Calculated properties

crystal & space group & case & theory & remark & result \\
\hline
wurtzite cadmium selenide & P6$_3$mc & ε$_{biax}$ = -2% in the (10-10) plane & DFT-r2SCAN & - & energy relative to the unstrained cell 4.883 meV/atom; mean in-plane stress, positive in tension -1.354 GPa \\
Na2LiRhCl6 & R3 & +0.8% uniaxial strain along [0001] & r2SCAN+rVV10+SOC & - & energy relative to the unstrained cell 0.100 meV/atom; uniaxial stress, positive in tension 0.172 GPa \\
Pd$_2$Ti & I4/mmm & ε_[100] = +1%, uniaxial & vdW-DF2 & doubtful & energy relative to the unstrained cell -0.604 meV/atom \\
Al$_3$PSb$_2$ & I-4m2 & ε$_{biax}$ = -3% in the (001) plane & DFT-PBEsol & - & energy relative to the unstrained cell 14.49 meV/atom; mean in-plane stress, positive in tension -3.079 GPa \\
rock salt indium arsenide & - & -4.5% [110] uniaxial strain, lateral dimensions fixed & PET-MAD-S 1.6 (machine-learned potential) & - & energy relative to the unstrained cell 16.43 meV/atom; uniaxial stress, positive in tension -5.433 GPa \\
CaF2 & Fm-3m & +2% uniaxial strain along [110], other dimensions held & DFT-PBEsol & - & energy relative to the unstrained cell 2.215 meV/atom; uniaxial stress, positive in tension 2.617 GPa \\
cadmium cyanamide (CdCN$_2$) & R-3m & +3% shear, axes [0001] and [11-20] & DFT-PBEsol & - & energy relative to the unstrained cell 0.435 meV/atom; shear stress 0.360 GPa \\
ordered In$_{0.5}$Al$_{0.25}$Ga$_{0.25}$P$_{0.75}$As$_{0.25}$ & Cm & ε$_{biax}$ = +1% in the (010) plane & MACE-MPA-0+D3(BJ) (machine-learned potential) & - & energy relative to the unstrained cell 2.183 meV/atom; mean in-plane stress, positive in tension 1.466 GPa \\
Cu2Sb-type manganese aluminum germanide & - & ε_[001] = +2%, uniaxial & DFT-HSE06 & doubtful & energy relative to the unstrained cell 3.459 meV/atom; uniaxial stress, positive in tension 3.330 GPa \\
Ga2TeS & P63mc & +0.8% biaxial strain in the (0001) plane & r2SCAN+D4 & - & energy relative to the unstrained cell 0.987 meV/atom; mean in-plane stress, positive in tension 0.855 GPa \\
MgZn2S2Te & Imm2 & -2.4% uniaxial strain along [100] & DFT-PBEsol & - & energy relative to the unstrained cell 3.230 meV/atom; uniaxial stress, positive in tension -1.832 GPa \\
SnSr$_4$Te$_5$ & I4/mmm & ε_[001] = +0.75%, uniaxial & SG4 & - & energy relative to the unstrained cell 0.510 meV/atom; uniaxial stress, positive in tension 0.648 GPa \\
silica (SiO$_2$) & C2 & ε$_{biax}$ = -0.8% in the (010) plane & DFT-PBEsol & - & energy relative to the unstrained cell 0.520 meV/atom; mean in-plane stress, positive in tension -0.660 GPa \\
Sn$_2$PtFeNb$_2$ & I-42d & ε$_{biax}$ = -3% in the (100) plane & r2SCAN+rVV10 & - & energy relative to the unstrained cell 32.83 meV/atom; mean in-plane stress, positive in tension -9.592 GPa \\
ordered MgAl$_{0.5}$Ga$_{1.5}$O$_4$ & R-3m & +4.5% shear, axes [11-20] and [1-100] & MS1 & - & energy relative to the unstrained cell 7.068 meV/atom; shear stress 4.662 GPa \\
Ge5Si3 & Cm & -1% biaxial strain in the (010) plane & Tersoff (force field) & - & energy relative to the unstrained cell 2.556 meV/atom; mean in-plane stress, positive in tension -1.938 GPa \\